Calculated properties

We ran MACE-MPA-0 (machine-learned potential) on Zn6Se3TeS2 (P2, No. 3) and found that its v_t (polycrystal) is 2.263 km/s and its Debye temperature (elastic) is 271.5 K.

When Ba3SrSn4O12 (Im-3m) is calculated with rigid-ion Morse (force field), the Voigt–Reuss–Hill shear modulus is 91.47 GPa, the Hill-averaged Young's modulus is 229.1 GPa, the maximum zone-centre phonon frequency ω_max of the modelled cell is 758.8 1/cm, the enthalpy of mixing ΔH_mix from the Pm-3m end members BaSnO3 and SrSnO3 is 0.753 meV/atom, the Poisson's ratio from the Hill-averaged bulk and shear moduli is 0.252 and the aggregate compressional wave velocity V_P is 6.294 km/s.

We ran GGA-PBE on the (100) surface of tetragonal BaFe2As2 (I4/mmm) (4.0 Å film) (remark: doubtful) and found that its average nearest-neighbor distance ⟨d_NN⟩ is 2.479 angstrom, its height difference between the highest and lowest nuclei in the film is 3.445 angstrom and its minimum atomic pair distance r_min is 2.276 angstrom.

We ran r2SCAN meta-GGA on the (11-20) surface of NbVCO (R3m) (7.6 Å film) and found that its average nearest-neighbor distance ⟨d_NN⟩ is 1.988 angstrom, its height difference between the highest and lowest nuclei in the film is 6.477 angstrom and its minimum atomic pair distance r_min is 1.907 angstrom.

We ran SCAN on TiAl2 (I41/amd, No. 141) and found that its average DOS within approximately ±0.4 eV of the Fermi level is 0.430 states/eV per atom.

When an Al5InP6(010) slab (Cm, No. 8) (11.7-Å-thick slab) is calculated with GGA-PBE, the electron affinity χ is 4.4 eV.

We ran GGA-PBE on BaPbTi2O6 (Imm2) and found that its mean atomic volume is 13 Å3/atom.

When a neutral S vacancy (V_S) (site 2 of 3) in a sheet of W4SeS7 (36-atom simulation cell) is calculated with GGA-PBEsol (remark: doubtful), the electron affinity χ is 4.4 eV.